First-principles data

tetragonal LaIrRhSnP (space group P4/nmm), (100) slab, 4.1 Å film by PBEsol+DMFT => maximum long-time d-shell magnetic moment in the paramagnetic phase 0.059 μB, maximum short-time (τ = 0) d-shell moment 1.192 μB, quasiparticle mass enhancement factor m*/mb 1.038
GeTiTe₃, iodine-for-tellurium substitution (ITe) in a sheet, 1 in 24 by r2SCAN meta-GGA (remark: doubtful: the cells may be in different spin or electronic states, so their differences needn't come from the stated change) => energy of substitution 0.66 eV
orthorhombic CsPS₃ (space group Immm), antimony-for-sulfur substitution (SbS) (5-fold site), 1 in 18 by DFT-LDA => total spin moment per cell 1 μB, max. atomic spin moment ms 0.851 μB
monoclinic BaSrPt₂Al₃ (space group Cm) by PET-MAD-S 1.6 (machine-learned potential) => incompressibility 64 GPa
tetragonal Rh₄Co (space group I4/m) by DFT (PBEsol) => incompressibility 271 GPa
tetragonal YAl₆ (space group P4/nbm), zirconium-for-yttrium substitution (ZrY), 1 in 4 by r2SCAN+D3(BJ) => DOS near EF (about ±0.4 eV) 0.301 states/eV per atom
trigonal Sc₃Pd₂Cu (space group P-3m1), (10-10) slab, 8.0 Å film by r2SCAN meta-GGA => DOS near EF (about ±0.2 eV) 0.729 states/eV per atom
Ag4Zn2Ga5 (space group C2/m) by HSE06 hybrid DFT => calculated band gap 0.00 eV
trigonal ThNiAl (space group P31m), lead-for-aluminum substitution (PbAl), 1 in 9 by r2SCAN meta-GGA => energy of substitution 0.68 eV
tetragonal BaCo₂N₂ (space group I4/mcm), boron-for-nitrogen substitution (BN), 1 in 12 by r2SCAN meta-GGA => a-axis lattice constant 6.054 angstrom, cell parameter along the c axis 9.057 angstrom, average distance from the impurity site to the 3 nearest atoms 1.882 angstrom, relative change in volume per atom 1.414 %
monoclinic KHfO₃ (space group C2/c), (110) slab, 7.7 Å film by HSE12s => calculated direct band gap 4.629 eV
Co5Ni3B4 (space group Amm2) by r2SCAN meta-GGA => total magnetic moment per atom 0.61 μ_B/atom
cubic Ca₆TiO₈ (space group Fm-3m), neutral copper interstitial defect (Cuᵢ), 30-atom cell by PBEsol+U (remark: doubtful) => total spin moment per cell 0.332 μB, max. atomic spin moment ms 0.070 μB
tetragonal RhPdBi₄ (space group P4/mmm), lead-for-bismuth substitution (PbBi), 1 in 16 by r2SCAN meta-GGA => a-axis lattice constant 4.757 angstrom, cell parameter along the c axis 6.776 angstrom, average distance from the impurity site to the 10 nearest atoms 3.194 angstrom, relative change in volume per atom -0.090 %
tetragonal Rb₂PdAgF₆ (space group I4/mmm), neutral vacancy on the fluorine sublattice (VF) (site 1 of 2), 30-atom cell, from the pure elements by PET-MAD-S 1.6 (machine-learned potential) => ΔEf 3.06 eV
monoclinic Si₇C₂Ge₅ (space group C2), tin-for-silicon substitution (SnSi) (site 4 of 4), 1 in 21 by r2SCAN meta-GGA => energy of substitution 0.57 eV
CuPN2 (space group I-42d), In substituting for P, 1 in 8 by HSE06 hybrid DFT (remark: doubtful: it includes the strain energy of another functional's geometry) => energy of substitution 5.16 eV
tetragonal Li₄OBr₂ (space group I4/mmm), (100) slab, 5.8 Å film by HSE12s => conduction band minimum below the vacuum level 1.77 eV
rhombohedral Rh₄SiP (space group R-3m), chlorine-for-phosphorus substitution (ClP), 1 in 4 by DFT (PBEsol) => DOS near EF (about ±0.4 eV) 0.505 states/eV per atom
orthorhombic Na₃AlAs₂ (space group Ibam), neutral vacancy on the arsenic sublattice (VAs), 48-atom cell by r2SCAN+D3(BJ)-ATM => total spin moment per cell 1 μB, max. atomic spin moment ms 0.058 μB
trigonal HfZrSn₂Se₈ (space group P-3m1), arsenic-for-selenium substitution (AsSe) (site 2 of 4), 1 in 24 by HSE06+D3(BJ) (remark: doubtful: the k-mesh, or the interpolation on it, may be too coarse) => total spin moment per cell 0.000 μB, max. atomic spin moment ms 0.000 μB
orthorhombic Ru₃WNi₂Cu₂Al₈ (space group Fmmm) by PET-OMat-S (machine-learned potential) => Debye temperature from elastic constants 410.8 K
orthorhombic Hf₃Co₆B₃Si₂Ge (space group Fmm2) by HISS => DOS near EF (about ±0.4 eV) 0.223 states/eV per atom, formation energy referenced to the I4mm phases of HfCo₂BSi and HfCo₂BGe 2.911 meV per atom
LiBa2RuO6 (space group Fm-3m), (110) surface, 5.6 Å film by r2SCAN+D3(BJ)-ATM (remark: doubtful: it includes the strain energy of another functional's geometry) => surface energy per unit area 0.79 J m-2